Computed values

When Hf₂ZrVMn₂Si₄ (space group #8) is calculated with r2SCAN, the volume per atom is 15 A^3/atom.
When a (10-11) slab of KSnF₃ (space group #148) (21.4 Å film) is calculated with HISS, the calculated minimum direct band gap is 5.056 eV.
When a (11-20) slab of Hf₂S (space group #164) (8.5 Å film) is calculated with PBEsol, the vacuum work function is 3.4 eV.
We ran r²SCAN+SOC on Zr4Ta4Rh (space group I4/mmm) and found that its volume per atom is 19 A^3/atom.
We ran HSE06+D3(BJ) on Cu₃AlIn₂Se₆ (space group #5) and found that its volume per atom is 21 A^3/atom.
We ran vdW-DF-cx on a neutral oxygen interstitial (Oᵢ) in LaZnF₅ (space group #15) (28-atom cell, from the pure elements) (remark: doubtful: it includes the strain energy of another functional's geometry) and found that its formation energy E_f is 2.0 eV.
When Cu₂SnBi (space group #164) is calculated with r2SCAN, the a is 4.252 Å, the unit-cell edge length c is 10.22 Å, the ρ_calc is 9.432 g/cm³, the mean NN distance is 2.637 Å and the minimum interatomic distance is 2.476 Å.
When a (11-20) slab of Co₃Ag₂Cu₂ (space group #160) (6.5 Å film) is calculated with r2SCAN, the vacuum work function is 4.3 eV.
When a neutral Ru-on-Ir antisite (next to 4 Fe, 7 Ir and 1 Ru) in RuFeIr4 (space group Pmmm) (36-atom cell) is calculated with PBEsol, the DOS near EF (about ±0.4 eV) is 1.013 states/eV per atom, the spin polarization near the Fermi level is -1.13 %, the total spin magnetic moment of the cell is 10.85 Bohr magnetons and the maximum local spin moment is 2.136 Bohr magnetons.
We ran AM05+SOC on Mn₂Co₃PtNi₂ (space group #65) and found that its DOS near EF (about ±0.4 eV) is 1.516 states/eV per atom, its maximum local spin moment is 3.036 Bohr magnetons and its largest magnitude of the atomic orbital moment μL is 0.082 Bohr magnetons.
We ran PBEsol on a neutral hydrogen-site vacancy (V_H) (12-fold site) in hexagonal GdH₃ (space group #165) (24-atom cell, Gd-rich) and found that its formation energy E_f is 0.1 eV.
When KTcCl₆ (space group #166) is calculated with PBEsol, the DOS near EF (about ±0.4 eV) is 0.875 states/eV per atom.